DFT results

Experimentally, unstrained Cr2As (Cu2Sb type, P4/nmm) has an ordered moment of 0.4 μB (for Cr, site M(I)). When Cr2As (space group No. 129) (+2% (001) biaxial strain, out-of-plane dimension fixed) is calculated with DFT (LDA), the density of states within about 0.4 eV of the Fermi level is 1.077 states/eV per atom, the largest spin moment on one atom is 1.181 μB, the energy relative to the unstrained cell is 13.27 meV/atom and the mean in-plane stress, positive in tension is 7.940 GPa.

When Ru2SnPb3O9 (space group No. 123) (+1.5% (110) biaxial strain, out-of-plane dimension fixed) is calculated with DFT-PBE (remark: doubtful: the average over energy may be far from the value at the Fermi level itself, and can even change the other way), the density of states within about 0.4 eV of the Fermi level is 0.349 states/eV per atom and the spin polarisation near the Fermi level is -19.25 %.